Q: What does BEEF-vdW give for Cd3Cu6MgPdPt [R3m] (remark: doubtful: it includes the strain energy of another functional's geometry)?
A: The energy of mixing from Mg4PdPtCu6 and Cd4PdPtCu6 in the R-3m structure is -12.87 meV/atom.